DFT results

## Ca2MgS3 [Cc]
r2SCAN results
mean S-site bond distance (CN = 4): 2.635 Å